Calculated properties

Within WC, neutral antisite gallium on the aluminum sublattice (site 2 of 3) in Ga$_{2}$Al$_{3}$N$_{2}$P$_{3}$ (P1) (30-atom supercell, elemental reference states) (remark: doubtful: it includes the strain energy of another functional's geometry) is found to have a defect formation energy of 0.8 eV.

Within rVV10, rhenium on the bismuth site in rhombohedral Bi$_{2}$Se$_{3}$ (R$\bar{3}$m) (1 of 14 replaced) (remark: doubtful: the moment doesn't fit the electron count, so bands are partly filled on this k-mesh) is found to have a net spin moment of the cell of 2.222 μB and a largest spin moment on one atom of 1.447 μB.

Calcium on the barium site in SrSi2-type BaSi$_{2}$ (1 of 16 replaced) was studied in DFT-HSE06 (remark: doubtful: it includes the strain energy of another functional's geometry), where its substitution energy equals 0.3 eV.

Zinc on the silicon site in full-Heusler Co$_{2}$FeSi (1 of 8 replaced) was studied in vdW-DF2, where its density of states within about 0.4 eV of the Fermi level equals 1.059 states/eV per atom, its spin polarisation near the Fermi level equals -62.20 %, its net spin moment of the cell equals 42.81 μB and its largest spin moment on one atom equals 2.768 μB.

Fe$_{6}$Ga$_{2}$B (P31m) was studied in DFT-HSE06, where its density of states within about 0.4 eV of the Fermi level equals 0.260 states/eV per atom, its spin polarisation near the Fermi level equals -40.64 % and its largest spin moment on one atom equals 2.969 μB.

Molybdenum on the titanium site in Ti$_{2}$TaMn (P4/mmm) (1 of 16 replaced) was studied in DFT-PBEsol, where its substitution energy equals 0.1 eV.

In$_{4}$PAs$_{3}$ (Pmn2$_{1}$) was studied in DFT-PBEsol, where its theoretical band gap equals 0.0 eV.

A (110)-oriented surface of MgInBi (F$\bar{4}$3m) (film thickness 5.0 Å) was studied in DFT-r2SCAN, where its surface energy equals 0.5 J/m².

Ta substituting for Ge in beta-Ge3N4 (P63/m) (1 in 12) was studied in DFT (LDA) (remark: doubtful: the moment doesn't fit the electron count, so bands are partly filled on this k-mesh), where its net spin moment of the cell equals 0.555 μB and its largest spin moment on one atom equals 0.260 μB.

Within DFT-HSE06, a neutral potassium vacancy (site 2 of 2) in K$_{4}$Ag$_{2}$SbBi (Amm2) (supercell of 32 atoms) (remark: doubtful) is found to have a net spin moment of the cell of 0.998 μB.

Within DFT (LDA), magnesium on the titanium site (13-fold site) in Ti$_{3}$FeIr$_{2}$ (P4/mmm) (Mg doping level: 16.7%) is found to have a density of states within about 0.4 eV of the Fermi level of 0.698 states/eV per atom.

Within r2SCAN+SOC, the (001) surface of Rh4InSn6 (I-42m) (14.5 Å film) is found to have a work function of 4.7 eV.

Within DFT-r2SCAN, a neutral nitrogen vacancy (next to 6 Ta) in Ta$_{2}$MoN$_{3}$ (P$\bar{6}$m2) (24-atom supercell, elemental reference states) is found to have a defect formation energy of 4.5 eV.

Within BEEF-vdW, Al$_{2}$SnTe (I$\bar{4}$2d) is found to have an energy of formation of -0.1 eV per atom.

Within HSE06+D3, a nanosheet of TiSnPt$_{2}$Se$_{8}$ (Cm) (layer count 2) is found to have an ionization potential of 5.8 eV.

A neutral tin vacancy in Ag$_{2}$SnTe$_{3}$ (Cc) (supercell of 36 atoms) was studied in DFT-r2SCAN, where its theoretical gap between filled and empty levels equals 0.000 eV.

Silver on the copper site in stannite Cu$_{2}$CdGeSe$_{4}$ (I$\bar{4}$2m) (1 of 8 replaced) was studied in DFT-HSE06, where its theoretical widest gap near the Fermi level equals 0.912 eV and its theoretical gap between filled and empty levels equals 0.912 eV. In the lab, undoped Cu2CdGeSe4 (stannite, I-42m) shows a band gap of 1.29 eV (300 K, indirect).

MgAg$_{2}$SnTe$_{2}$Se$_{2}$ (Fmm2) was studied in LAK (remark: doubtful), where its hole mass (harmonic mean over directions) equals 0.559 m_e.

Within DFT-HSE06, a (10$\bar{1}$0)-oriented surface of CaZnO$_{2}$ (P3$_{1}$21) (film thickness 11.0 Å) is found to have an ionization potential of 5.7 eV.

Within mTASK, a (10$\bar{1}$0)-oriented surface of In$_{2}$AlN$_{3}$ (P$\bar{3}$m1) (film thickness 13.6 Å) is found to have a work function of 4.8 eV.

Bismuth on the zinc site (site 1 of 2) in monoclinic ZnP$_{2}$ (1 of 16 replaced) was studied in DFT-HSE06, where its substitution energy equals 3.9 eV.

Within GW (G₀W₀@r2SCAN), tellurium on the sulfur site (next to 1 Mg and 3 Zn) in MgZn$_{2}$S$_{2}$Se (Cm) (1 of 12 replaced) is found to have a theoretical widest gap near the Fermi level of 3.344 eV and a theoretical gap between filled and empty levels of 3.344 eV.

A neutral platinum vacancy in PtS$_{2}$ (Fd$\bar{3}$m) (S-rich limit, 24-atom supercell) was studied in DFT-r2SCAN (remark: doubtful: the cell, or its vacuum, may be too small for this result), where its defect formation energy equals 2.9 eV.

A (11$\bar{2}$0)-oriented surface of Ti$_{4}$AuC$_{2}$As (P$\bar{6}$m2) (film thickness 6.2 Å) was studied in DFT-r2SCAN, where its work function equals 3.8 eV.